Calculated properties

- cubic V2TcRu(111) surface [Fm-3m]: r²SCAN specific surface energy 3.1 J m⁻²
- cubic Ho3TlN(210) surface [Pm-3m]: r²SCAN specific surface energy 1.5 J m⁻²
- orthorhombic CsHgScTe3(152) surface [Cmcm]: r²SCAN+rVV10 specific surface energy 0.4 J m⁻²
- monoclinic SrCaCrNbO6(11-1) surface [Pc]: r²SCAN specific surface energy 1.4 J m⁻²